DFT results

According to DFT (r2SCAN), Si5GeP8 (No. 9) (remark: doubtful) has an εs of 14.6.
At the DFT (LDA) level, CaInSiH (P3m1) (on the lattice of CaInGeH) (remark: without LO-TO splitting) shows a highest optical phonon frequency at Γ of 1215 1/cm.